Task: estimate the HSE06 result for ZnBeTe2 [I-42d, no. 122].
Answer: calculated band gap 2.81 eV

Q: What does r2SCAN give for BaCa6Mg6 [R3m]?
A: The calculated band gap is 0.00 eV.

Task: estimate the HSE06 result for Zr2N2Se [P63/mmc].
Answer: calculated band gap 1.15 eV

Task: estimate the HSE06 result for BaGa2B2O7 [Cmcm].
Answer: calculated band gap 5.99 eV

Task: estimate the HSE06 result for Ba3MoO6 [P2_1/c, no. 14].
Answer: calculated band gap 3.52 eV

Q: What does r2SCAN+rVV10 give for Ga4GeSb2Te [I-42m]?
A: The calculated band gap is 0.56 eV.

Q: What does r2SCAN give for Y6NiSi2S14 [P3, no. 143]?
A: The calculated band gap is 1.69 eV.

Task: estimate the DD-r2SCANH result for FeSi2 [Cmce, no. 64].
Answer: calculated band gap 1.21 eV
Measurements on it find a band gap of 0.86 eV (β, quasidirect).

Q: What does r2SCAN give for La4Ni3O10 [I4/mmm, no. 139]?
A: The calculated band gap is 0.00 eV.

Q: What does DD-RSH-CAM with spin-orbit coupling give for scheelite SrWO4 [I41/a]?
A: The calculated band gap is 7.87 eV.

Q: What does HSE06 give for Na2Zr(OH)6 [R-3]?
A: The calculated band gap is 6.63 eV.

Task: estimate the DD-r2SCANH with spin-orbit coupling result for TlAsO2 [Pca21].
Answer: calculated band gap 4.03 eV